First-principles data

formula, system, functional, remark, absolute electrostatic potential energy difference between the vacuum regions on either side of the slab [eV]
free-standing (110) slab of tetragonal (P42/nmc) Hf0.5Zr0.5O2 with 6 cation layers, "indexed using lattice parameters 3.6, 3.6 and 5.2 Å, alternating planes of hafnium and zirconium, uptake of 1 HCl per 26 Å² cell on each face", LDA on r2SCAN+rVV10 geometries, not checked against measurements; it may have no barrier to the lower form; sensitive to the arrangement of H; only metastable, 0.01
unsupported (110) nanosheet comprising 8 cationic layers of orthorhombic Pca21-HfO2, "polar axis [001], NH occupying surface O sites at a coverage of 1 per 36 Å² on each face", LDA on r2SCAN+rVV10 geometries, not checked against measurements; sensitive to the arrangement of H, 0.01